First-principles data

Compound	Space group	Case	Functional	Remark	Bulk modulus [GPa]	experimental value
Al5Ga3P4As4	Cm	-	r2SCAN	-	74	-
ReNi<sub>4</sub>	I4/m, tetragonal	-	SevenNet-0 (machine-learned potential)	-	246	-
SrTlO<sub>3</sub>	Pm-3m, cubic	-	MACE-MPA-0 (machine-learned potential)	-	93	-
Cr<sub>3</sub>Fe	P6<sub>3</sub>/mmc, hexagonal	-	MEAM (force field)	-	183	-
PdCuAu<sub>6</sub>	I4/mmm, tetragonal	-	EAM (force field)	-	166	-
Ta (elemental tantalum)	Im-3m, cubic	-	CHGNet 0.3.0 (machine-learned potential)	-	195	bulk modulus = 196.1 GPa (300 K, from single-crystal elastic constants)
Sn5C4Si	Cm	-	SevenNet-0 (machine-learned potential)	-	46	-
MoPt<sub>4</sub>	R-3m, rhombohedral	-	r2SCAN	-	271	-
Ba3As2Bi	P-62m	-	PBEsol	-	34	-
Ca<sub>2</sub>CoO<sub>3</sub>Br	P4/nmm, tetragonal	-	r2SCAN+D3(BJ)	-	61	-
ordered Mg<sub>0.5</sub>Hg<sub>0.25</sub>Zn<sub>0.25</sub>S	P3m1, trigonal	-	PBEsol	-	62	-
Mn<sub>3</sub>Se<sub>4</sub>	Fd-3m, cubic	-	PET-OMat-S (machine-learned potential)	-	64	-
Ag<sub>2</sub>CdSiS<sub>2</sub>Se<sub>2</sub>	C2, monoclinic	-	PBEsol	-	60	-
Zr2CoN2	I4/mmm	-	MACE-MPA-0 (machine-learned potential)	-	234	-
LiTmSe<sub>2</sub>	R-3m, rhombohedral	-	SevenNet-l3i5 (machine-learned potential)	-	40	-
δ-Pd<sub>2</sub>Al<sub>3</sub>	-	-	PET-OMat-S (machine-learned potential)	-	126	-
Si<sub>7</sub>GeSn<sub>6</sub>	Imm2, orthorhombic	-	MACE-MPA-0 (machine-learned potential)	-	64	-
hcp elemental tin	P6<sub>3</sub>/mmc, hexagonal	-	PBEsol	-	56	Sn (I41/amd): bulk modulus = 54.2 GPa (isothermal)
Ti2CoCu	I4/mmm	-	r2SCAN	doubtful	136	-
Cu4AgAl5	P4/mmm	-	PET-OMat-S (machine-learned potential)	-	106	-
MgSb<sub>4</sub>	P2<sub>1</sub>/c, monoclinic	-	PBEsol	-	35	-
ordered Mg<sub>0.5</sub>Cd<sub>0.5</sub>BeSe<sub>2</sub>	P3m1, trigonal	-	r2SCAN	-	60	-
Ti<sub>2</sub>Ir	Fd-3m, cubic	-	SevenNet-l3i5 (machine-learned potential)	-	183	-
RuPd<sub>3</sub>	Pm-3m, cubic	-	PBEsol	-	238	-
V<sub>4</sub>Ir<sub>4</sub>Zn<sub>3</sub>Cu	I4mm, tetragonal	-	SevenNet-0 (machine-learned potential)	-	196	-
Ta<sub>2</sub>V	I4/mmm, tetragonal	-	HSE06	-	202	-
Zr3PtPdNiGa3	P-62m	-	MACE-MPA-0 (machine-learned potential)	-	136	-
MnPtZn<sub>2</sub>	I4/mmm, tetragonal	at a pressure of 3 GPa	PBEsol	-	176	-
YPdAl<sub>5</sub>	P4/mmm, tetragonal	-	HSE06	-	95	-
DyHgPb	F-43m	-	PBEsol	-	52	-
CaPd<sub>6</sub>Bi	Cmmm, orthorhombic	Cmmm site ordering	SevenNet-l3i5 (machine-learned potential)	-	115	-
MgCd<sub>5</sub>SeTe<sub>5</sub>	P3m1, trigonal	-	PET-OMat-S (machine-learned potential)	-	36	-